First-principles data

* Mo2O6Ta [P42nm]: r²SCAN+U volume 12 Å³/atom
* Cs2Te2Zn [Ibam]: hybrid DFT (HSE06) calculated band gap 2.9 eV
* Ge2LaNi3 [Imma]: DFT (r2SCAN) bulk modulus 130 GPa
* PbTi2SnO6 [Amm2]: r²SCAN+U (remark: the crystal is unstable) energy to give off O2 5.40 eV per molecule
* triclinic potassium gadolinium double molybdate, (001) surface: DFT (r2SCAN) ionization potential 6.0 eV
* C5TaTi5 [Cm], (131) surface: DFT (r2SCAN) surface energy 2.0 J/m2
* Zr5Sn3O [P63/mcm], (10-10) surface, slab: large: RPBE adsorption energy of H by RPBE -0.97 eV
* Pb3SnTe4 [P4/mmm], C interstitial (C_{i}): r²SCAN+rVV10 binding energy of one added C atom -3.98 eV, volume that one added C atom takes up 13.4 Å³, change of the cell's net moment with one C atom added 0.00 μB